Within SG4, Pt2CuAl (P4/mmm) is found to have a density of states within about 0.4 eV of the Fermi level of 0.217 states/eV per atom. Y substituting for Pt (site 2 of 3) in Pt3Al (P4/mbm) (1 in 24) was studied in r2SCAN+D3(BJ), where its density of states within about 0.4 eV of the Fermi level equals 0.416 states/eV per atom. The Pb_Ga defect in Mg4RhGa (I4/mcm) (1/4 substitution) was studied in OFR2, where its density of states within about 0.4 eV of the Fermi level equals 0.380 states/eV per atom. Within r²SCAN, the V_Al^0 defect (5-fold site) in La3Au8Al3 (P-1) (28 atoms/cell) is found to have a density of states within about 0.4 eV of the Fermi level of 0.507 states/eV per atom. The Zn_Ga defect in AgCuGa (P-6m2) (1/12 substitution) was studied in HSE, where its density of states within about 0.4 eV of the Fermi level equals 0.230 states/eV per atom. Within r²SCAN, Ge2BiInTe5 (P3m1) is found to have a density of states within about 0.4 eV of the Fermi level of 0.274 states/eV per atom. Within HSE, the Ag_Pt defect in ThPt4Ge12 (Im-3) (1/8 substitution) is found to have a density of states within about 0.4 eV of the Fermi level of 0.342 states/eV per atom. Within HSE, InP (P6_3/mmc) is found to have a density of states within about 0.4 eV of the Fermi level of 0.235 states/eV per atom. Zr8C4O3 (C2/m) was studied in LDA, where its density of states within about 0.4 eV of the Fermi level equals 0.347 states/eV per atom. Within r2SCAN+SOC, Sc3ZnAl3Ge2 (P31m) is found to have a density of states within about 0.4 eV of the Fermi level of 0.429 states/eV per atom. Within LDA, In substituting for Si in Fe3Si (P63/mmc) (25% In) is found to have a density of states within about 0.4 eV of the Fermi level of 0.805 states/eV per atom, a spin polarisation near the Fermi level of -31.44 %, a net spin moment of the cell of 25.36 μB and a largest spin moment on one atom of 2.188 μB. The Vac_Hf^0 defect in VHfTaC3 (P3m1) (24 atoms/cell) was studied in MVS, where its density of states within about 0.4 eV of the Fermi level equals 0.321 states/eV per atom.